Simulation summary

compound & symmetry & functional & result \\
\hline
Pt3RhNi2 & Cmmm & r2SCAN & Ni-3d N(EF) per eV per Ni atom 1.33; Rh-4d N(EF) per eV per Rh atom 1.23; Pt-5d N(EF) per eV per Pt atom 0.62 \\
GaY4CTe & Cmcm & r2SCAN & Y-4d N(EF) per eV per Y atom 0.82; Ga-4s N(EF) per eV per Ga atom 0.012; Ga-4p N(EF) per eV per Ga atom 0.22; C-2p N(EF) per eV per C atom 0.11; Te-5s N(EF) per eV per Te atom 0.012; Te-5p N(EF) per eV per Te atom 0.040 \\
Ir2NdB2 & Fddd & r2SCAN & Nd-5d N(EF) per eV per Nd atom 0.85; Ir-5d N(EF) per eV per Ir atom 0.30; B-2p N(EF) per eV per B atom 0.18 \\
Fe6NbTi5 & Immm & r2SCAN & Ti-3d N(EF) per eV per Ti atom 0.32; Nb-4d N(EF) per eV per Nb atom 0.47; Fe-3d N(EF) per eV per Fe atom 0.57 \\
Ag6Ca12Sr & Im-3 & r2SCAN & Sr-4d N(EF) per eV per Sr atom 0.92; Ca-3d N(EF) per eV per Ca atom 0.49; Ag-4d N(EF) per eV per Ag atom 0.022 \\
GaIn2Mg4 & Cmcm & r2SCAN & In-5s N(EF) per eV per In atom 0.10; In-5p N(EF) per eV per In atom 0.45; Ga-4s N(EF) per eV per Ga atom 0.041; Ga-4p N(EF) per eV per Ga atom 0.87 \\
PtCa2Ge2Si & Fmmm & r2SCAN & Ca-3d N(EF) per eV per Ca atom 0.25; Pt-5d N(EF) per eV per Pt atom 0.21; Ge-4s N(EF) per eV per Ge atom 0.007; Ge-4p N(EF) per eV per Ge atom 0.34; Si-3p N(EF) per eV per Si atom 0.41 \\
GaLa3O & P4/mmm & r2SCAN & La-5d N(EF) per eV per La atom 1.00; La-4f N(EF) per eV per La atom 0.17; Ga-4s N(EF) per eV per Ga atom 0.051; Ga-4p N(EF) per eV per Ga atom 0.63; O-2p N(EF) per eV per O atom 0.052 \\
Ti3SnO & Pm-3m & r2SCAN & Ti-3d N(EF) per eV per Ti atom 1.05; Sn-5s N(EF) per eV per Sn atom 0.013; Sn-5p N(EF) per eV per Sn atom 0.16; O-2p N(EF) per eV per O atom 0.088 \\
Yb2CdB2O6 & C2/m & r2SCAN & Yb-5d N(EF) per eV per Yb atom 0.005; Yb-4f N(EF) per eV per Yb atom 2.07; Cd-4d N(EF) per eV per Cd atom 0.00; B-2p N(EF) per eV per B atom 0.001; O-2p N(EF) per eV per O atom 0.004 \\
GaFe10B3 & Fm-3m & r2SCAN & Fe-3d N(EF) per eV per Fe atom 0.42; Ga-4s N(EF) per eV per Ga atom 0.084; Ga-4p N(EF) per eV per Ga atom 0.28; B-2p N(EF) per eV per B atom 0.22 \\
MnWHf & Imma & r2SCAN & Hf-5d N(EF) per eV per Hf atom 0.38; W-5d N(EF) per eV per W atom 0.36; Mn-3d N(EF) per eV per Mn atom 0.44 \\